DFT results

Task: estimate the r2SCAN+rVV10 result for the reaction CH3(g) + H* → CH4(g) (abstraction by a radical) at a surface Si atom at a step's edge on vicinal 4H-SiC(000-1) surface with bilayer steps and H termination (2.62 nm² simulation cell).
Answer: zero-point energy correction to the activation energy from the adsorbed state -0.03 eV, ZPE contribution to the saddle-point energy relative to the separated reactants 0.01 eV, ΔE_ZPE of adsorption, prior to reaction 0.03 eV and ZPE(separated products) − ZPE(separated reactants) 0.16 eV

Task: estimate the PBE0-D3(BJ)/SMD//B3LYP-D4 with no outer waters result for CH2N5⁻ binding to [Ru(H2O)6]³⁺ in water (giving [Ru(CH3N5)(OH)(H2O)4]²⁺ + H2O) (ligand, in any protonation state: 5-aminotetrazolate) (remark: the same calculation in ωB97M-V/SMD missed its lab check; the method's mean absolute error on like measurements is 8.8 log units).
Answer: log stability constant (log₁₀ K) at 25 °C 25.0

Task: estimate the r2SCAN ΔSCF result for an O atom (neighbours Ga at 1.86 Å (which has 4 O), Ga at 1.91 Å (5 O), Ga at 1.98 Å (4 O); 2.23 Å from the defect) at an O vacancy holding one H (charge +1; as H on metal; the missing O was bonded to 3 Ga; nearest metals Ga at 1.8 Å, Ga at 2.0 Å, Ga at 2.3 Å, Zn at 3.2 Å and Ga at 3.3 Å) in Ga-Zn-O in the amorphous phase (Ga:Zn at. ratio 2:1) (remark: not checked against measurements; a learned potential made the glass; without the cell's charged background, about 0.2 eV higher per unit of positive charge).
Answer: EB(O 1s) − ⟨EB(O 1s, defect-free film)⟩ 0.60 eV

Task: estimate the HSE result for P42/nmc-phase HfO2 whose cation sites are 12.5% Dy and whose O sites are 3.12% vacant, the vacancies compensating the dopant (stress-free, Hf28Dy4O62 SQS supercell, one configuration) (remark: not checked against measurements; the tetragonal cell is distorted, and is tetragonal only on average; the cell is held, and may deform if free).
Answer: average high-frequency dielectric constant ε∞ 4.35

Q: What does r2SCAN+rVV10 give for the reaction Ru(EtCp)2 → C14H17Ru* + H* (by C-H scission, and then H2O leaves to the gas; Ru(EtCp)2 = bis(ethylcyclopentadienyl)ruthenium) at a full inhibitor layer of bis(dimethylamino)dimethylsilane (bound by SiMe2(NMe2)2 + H* → SiC4H12N* + C2H7N; 1.4 per nm²), less one molecule per cell, on Cu2O(100) model of the Cu native oxide, with 5.6 bridging OH sites per nm² (1.43 nm² periodic slab model) (remark: not checked against measurements)?
A: The ETS − E(separated reactants) is 0.32 eV, the ΔE‡ (from the adsorbed state) is 1.59 eV, the increase in TS energy caused by the inhibitor, relative to the uninhibited surface, each at its best site is -0.19 eV, the ΔEr for forming the adsorbed products from the non-interacting reactants is -0.06 eV and the overall energy change of reaction from isolated reactants to isolated products is -0.43 eV.

Q: What does CCSD(T)//ωB97X-D3(BJ) give for gaseous MnO2F (name: fluorodioxomanganese) (remark: not checked against measurements; a large triples correction; a ground state's spin is unsure; spin-contaminated)?
A: The AIE (cation rearranges) is 10.50 eV, the vertical EA is 2.50 eV and the adiabatic electron affinity is 3.03 eV.

Task: estimate the LAK result for fully lithiated graphite (LiC6) (structure optimized with r2SCAN).
Answer: ballistic-limit conductance per cross-sectional area, current crossing the (0001) plane 0.311 ×10¹⁵ S/m², ballistic-limit conductance per cross-sectional area, current crossing the (10-10) plane 0.710 ×10¹⁵ S/m², ballistic-limit conductance per cross-sectional area, current crossing the (11-20) plane 0.701 ×10¹⁵ S/m² and ballistic-limit conductance per cross-sectional area, current crossing the (10-11) plane 0.541 ×10¹⁵ S/m²

Q: What does ωB97M-V/C-PCM//B3LYP-D4 give for the aqueous cleavage of the B-N bond of B(OH)2-NHB(NH2)2 (a cluster model of boron nitride) by HF with H3O⁺ (associative route in 1 M pre-associated etchant with 3 extra explicit solvent waters, an alternative to the lowest-lying route located) (remark: this method missed its lab check)?
A: The largest free energy barrier at 25 °C measured from the reactants or any preceding minimum is 66.5 kJ mol⁻¹.

Task: estimate the r²SCAN result for interstitial H in amorphous In-Ga-Zn oxide (In:Ga:Zn = 2:2:1) (charge -1, with H bonded to In at 1.76 Å, In at 2.02 Å, and 2.27 Å from the nearest O) (remark: a learned potential made the glass; this method's wavenumbers just missed their lab check).
Answer: highest harmonic vibrational frequency of H 1754 cm⁻¹ and Bader atomic charge of H -0.41 e

Q: What does HISS give for O vacancy with added N near the amorphous Al2O3/amorphous InGa3Zn2O8 interface (2.6 Å deep in a-InGa3Zn2O8, measured from interface 1) (remark: one site in one model; includes a wider rearrangement of the stack; a lower structure may be missing; not checked against measurements)?
A: The DFT reaction energy of passivation against N2 molecules, EF at mid-gap in amorphous InGa3Zn2O8 (negative values exothermic) is 1.87 eV and the passivation reaction energy at the midgap Fermi level of amorphous InGa3Zn2O8, NH3 consumed and 3/2 H2 formed (negative if exothermic) is 3.09 eV.

Task: estimate the r2SCAN+rVV10//rev-vdW-DF2 result for the reaction Ru(CH2CHCHCH2)(PhEt)* → Ru(PhEt)* + CH2CHCHCH2* on Ru(10-11) (PhEt: ethylbenzene) (remark: this method puts whole depositions too far uphill).
Answer: reaction energy at infinite separation of the adsorbed species -0.11 eV

Q: What does scalar-relativistic CCSD(T) give for an isolated neutral K–Mo atom pair (collision treated classically, repulsive wall only, lowest state found, as a function of relative translational energy) (remark: not checked against measurements; less sure, as one determinant describes the pair poorly)?
A: The momentum transfer cross-section σmt at a collision energy of 100 eV is 4.11 Å², the momentum transfer cross-section σmt at a collision energy of 300 eV is 2.47 Å², the momentum transfer cross-section σmt at a collision energy of 1000 eV is 1.29 Å² and the momentum transfer cross-section σmt at a collision energy of 3000 eV is 0.623 Å².

Task: estimate the r2SCAN-D4//ωB97X-D3(BJ) result for gaseous SiHClBr (name: bromochlorosilyl radical) (remark: not checked against measurements).
Answer: vertical ionization potential 8.83 eV, vertical EA 1.36 eV, adiabatic electron affinity 2.25 eV and vertical detachment energy (VDE) of the anion 2.91 eV

Task: estimate the transition-state theory on HSE06-D3(BJ)//r2SCAN+rVV10 result for the reaction SiCl4(g) → SiCl3* + Cl* (dissociative adsorption) at the two atoms of the upper terrace's last dimer (bare Si and bare Si) on otherwise H-passivated Si(001)-2×1 surface with rebonded SB steps (4.73 nm² simulation cell) (remark: r2SCAN+rVV10 missed its lab check on barriers; a barrierless path may exist).
Answer: common logarithm of the barrier-crossing frequency per free site, in s⁻¹, from the gas at 1 Torr and 400 °C 2.1, common logarithm of the barrier-crossing frequency per free site, in s⁻¹, from the gas at 1 Torr and 600 °C 2.1, common logarithm of the barrier-crossing frequency per free site, in s⁻¹, from the gas at 1 Torr and 800 °C 2.1, common logarithm of the barrier-crossing frequency per free site, in s⁻¹, from the gas at 1 Torr and 1000 °C 2.1, common logarithm of the rate constant in s⁻¹ for the adsorbed reactant to cross the barrier at 400 °C 9.2 and common logarithm of the rate constant in s⁻¹ for the adsorbed reactant to cross the barrier at 600 °C 9.9

Task: estimate the ωB97X-D3(BJ) result for gaseous TaHF4⁺ (doublet, rearranged, cation of: tetrafluorohydridotantalum).
Answer: least positive Hirshfeld spin population of any fluorine atom 0.01 and highest F Hirshfeld spin population 0.02

Q: What does HISS give for a substitutional technetium impurity at the gallium site in β-gallia (at the Ga site with 6 O neighbors (average distance 2.00 Å), spin moment 2 μB in the +2 charge state and 3 μB in the +1 charge state)?
A: The configuration coordinate displacement ΔQ for the +2/+1 transition is 1.96 amu^½ Å and the largest atomic displacement between the +2 and +1 charge states is 0.12 angstrom.

Task: estimate the ωB97M-V/SMD//B3LYP-D4 result for the third transition state in the aqueous cleavage of the Si-O bond of Si(OH)3-OPO(OH)2 (a cluster model of phosphosilicate glass) by water (helped by H3PO4) (3 further explicit waters, etchant at 1 mol/L, associative path; at this point: Si-O breaks).
Answer: Wiberg bond order (WBO) of the silicon–oxygen bond to the leaving group 0.25, charge of the central Si in Knizia's intrinsic atomic orbital scheme 1.91 e and leaving-oxygen IAO charge -1.02 e

Q: What does r2SCAN+rVV10 give for a self-standing CeO2(100) film of 6 cationic layers derived from the bulk Fm-3m fluorite structure (each surface carrying 2 added H2O per 29 Å²) (remark: the same calculation in HSE06 missed its lab check; sensitive to the arrangement of H; the k-mesh can miss a band edge)?
A: The mean bulk-based ionization potential (IP) of the top and bottom surfaces is 6.29 eV.

Q: What does ωB97X-D3(BJ) give for gaseous Cu(OH)(dmap)⁺ (triplet, cation of: (1-dimethylamino-2-propoxo)(hydroxo)copper) (remark: a ground state's spin is unsure; the ion is at best metastable)?
A: The ZPE is 5.049 eV.

Q: What does ωB97M-V//ωB97X-D3(BJ) give for the gas-phase dissociative ionization e⁻ + WCl4(OH) → WCl4 + OH⁺ + 2 e⁻ (remark: not checked against measurements)?
A: The thermochemical threshold at 0 K is 16.43 eV.

Task: estimate the r2SCAN on r2SCAN+rVV10 geometries result for an O atom (in ClMoO2; bonded to Mo) of the adsorbed product of the step O-H* + MoO2Cl2 → O-MoO2Cl* + HCl on OH-terminated amorphous HfO2 (6.7 OH nm⁻²) (adsorbed at an areal density of 0.84/nm²) (remark: one small patch, and a learned potential made the glass; the product may have lower forms).
Answer: ground-state Bader charge of O -0.78 e, QTAIM charge of O in the presence of the core hole, including the hole's charge -0.50 e and ΔN_Bader of the adsorbate (core-hole state minus ground state, overestimates charge transfer) 0.39

Q: What does LAK give for a TaN(001)/a-HfO2/TaN(001) stack (remark: one small model of the interface)?
A: The number of electrons gained by the electrode per unit interface area from Bader analysis is -1.11 per nm².

Task: estimate the RPBE//rev-vdW-DF2 result for the reaction MoO2Cl2* + H* → MoO2Cl* + HCl* on Si-terminated tetragonal MoSi2(112) precovered with 7.3 H per nm² (periodic surface cell of 1.24 square nanometres) (remark: the barrier may be far too high, as the path may not begin at the reactant's lowest pose; the surface itself rearranges; the layer rearranges into a higher form than its reference, and a lower one may exist; the clean surface's value is doubtful).
Answer: transition-state energy relative to that on the clean surface, both referenced to the gas phase 1.30 eV

Task: estimate the r²SCAN result for antiperovskite Y3AlC (structure optimized with r2SCAN) (remark: its Fermi surface is small, so slight doping could change this greatly).
Answer: ballistic-limit conductance per cross-sectional area, current crossing the (001) plane 0.0361 ×10¹⁵ S/m², ballistic-limit conductance per cross-sectional area, current crossing the (110) plane 0.0332 ×10¹⁵ S/m² and ballistic-limit conductance per cross-sectional area, current crossing the (111) plane 0.0335 ×10¹⁵ S/m²